| Formula | Symmetry | Method | Bulk modulus [GPa] |
|---|---|---|---|
| K2Mo2O7 | P-1, no. 2 | r²SCAN+U | 32 |
| Ca2WMoO8 | I-4, no. 82 | r2SCAN meta-GGA | 84 |
| Ti4NbBi4 | I4/m, no. 87 | DFT (PBEsol) | 70 |
| CdBe4Te5 | I-4m2, no. 119 | r²SCAN+rVV10 | 57 |